First-principles data

rev-vdW-DF2 predicts that the H-transfer step from adsorbed NH2NH to the Mo(111) surface, NH2NH* → NH2N* + H* (remark: this method missed its lab check) has an energy barrier for the surface reaction from the adsorbed initial state of 1.05 eV.
rev-vdW-DF2 predicts that the CHCHCHCC* fragmentation step giving CHCHCC* + CH* on an Cu(111) slab (remark: this method missed its lab check) has an energy barrier for the surface reaction from the adsorbed initial state of 1.69 eV.
RPBE//rev-vdW-DF2 gives the reaction C2H2* → 2 CH* on Ni/Si-terminated NiSi(010) (axes b < a < c) (remark: the barrier may be too low, as DFT didn't follow the whole path) an energy barrier for the surface reaction from the adsorbed initial state of 1.19 eV and an E_TS relative to the gas-phase reactant of -0.95 eV.
optB88-vdW//rev-vdW-DF2 gives SiHI2* dissociation to SiHI* and I* on Mo/Si-terminated t-MoSi2(110) (remark: the same calculation in rev-vdW-DF2 missed its lab check) an energy barrier for the surface reaction from the adsorbed initial state of 0.19 eV.
r²SCAN+rVV10//rev-vdW-DF2 gives the reaction Hf(HN(CH3)2)(N(CH3)2)(NH)* → Hf(N(CH3)2)(NH)* + HN(CH3)2* on Hf/N-terminated HfN(100) (remark: the same calculation in rev-vdW-DF2 missed its lab check; the program warned about an electronic state) an energy barrier for the surface reaction from the adsorbed initial state of 0.86 eV.
r²SCAN+rVV10//rev-vdW-DF2 predicts that cleavage of chlorine from surface-bound SiCl3OCH3, with SiCl2OCH3 and Cl both staying adsorbed, on TaSi2(10-12) terminated by silicon (remark: the same calculation in rev-vdW-DF2 missed its lab check) has an energy barrier for the surface reaction from the adsorbed initial state of 0.65 eV and an E_TS relative to the gas-phase reactant of 0.13 eV.
rev-vdW-DF2 predicts that CNH* dissociation to NH* + C* on β-Mo2N(001) (Mo/N termination) (remark: this method missed its lab check; the program warned about an electronic state; the saddle has no imaginary mode on a rigid slab) has an energy barrier for the surface reaction from the adsorbed initial state of 1.41 eV.
r²SCAN+rVV10//rev-vdW-DF2 gives the H-transfer step from adsorbed SiH2Cl to the Ru(0001) surface, SiH2Cl* → SiHCl* + H* (remark: the same calculation in rev-vdW-DF2 missed its lab check) an energy barrier for the surface reaction from the adsorbed initial state of 0.26 eV.
RPBE//rev-vdW-DF2 gives BH3* → BH2* + H* on Rh(111) already carrying 23.8 × 10¹⁴ B adatoms/cm² (1.01 nm² surface supercell) (remark: the surface itself rearranges; the layer rearranges into a lower form than its reference; an adsorbed state may be short-lived; the layer has a lower arrangement that the search missed; counts from the reactant's rearranged layer; the top may be too high, as its layer is in a higher form than the reactant's) an energy barrier for the surface reaction from the adsorbed initial state of 0.49 eV and an E_TS − E(separately adsorbed products) of 0.45 eV.
RPBE//rev-vdW-DF2 gives Co(CO)(NO)(a) → Co(CO)(a) + NO(a), CoSi2(110), Co/Si termination an energy barrier for the surface reaction from the adsorbed initial state of 0.08 eV.
optB88-vdW//rev-vdW-DF2 gives the reaction CH3O* → CH3* + O* on Al/Rh-terminated RhAl(110) (remark: the same calculation in rev-vdW-DF2 missed its lab check) an energy barrier for the surface reaction from the adsorbed initial state of 1.32 eV.
optB88-vdW//rev-vdW-DF2 predicts that the surface reaction SiF3CH3(a) → CH3(a) + SiF3(a) over Si-terminated PtSi(011) (axes b < a < c) (remark: the same calculation in rev-vdW-DF2 missed its lab check) has an energy barrier for the surface reaction from the adsorbed initial state of 1.75 eV and an E_TS relative to the gas-phase reactant of 1.36 eV.
optB88-vdW//rev-vdW-DF2 gives C2H4* → 2 CH2* on N/Ti-terminated TiN(100) (remark: the same calculation in rev-vdW-DF2 missed its lab check) an energy barrier for the surface reaction from the adsorbed initial state of 2.60 eV and an E_TS relative to the gas-phase reactant of 2.09 eV.
rev-vdW-DF2 predicts that the formation of surface-bound C6H6 and O from adsorbed cyclo[CH(O)CHCHCHCHCH] on Ir(111) (remark: this method missed its lab check) has an energy barrier for the surface reaction from the adsorbed initial state of 1.25 eV.
optB88-vdW//rev-vdW-DF2 gives the reaction cyclo[C(CH3)CH2CH2CH2CH2]* → cyclo[C(CH3)CH2CH2CH2CH]* + H* on Al/Sc-terminated Al3Sc(111) (remark: the same calculation in rev-vdW-DF2 missed its lab check) an energy barrier for the surface reaction from the adsorbed initial state of 0.54 eV.
RPBE//rev-vdW-DF2 predicts that dissociation of adsorbed WOCl4 into WOCl3* and Cl* on Si-terminated t-WSi2(112) (tetragonal) (remark: the barrier may be too low, as DFT didn't follow the whole path; the saddle is mainly another motion than the bond's breaking) has an energy barrier for the surface reaction from the adsorbed initial state of 0.36 eV and an E_TS relative to the gas-phase reactant of -0.47 eV.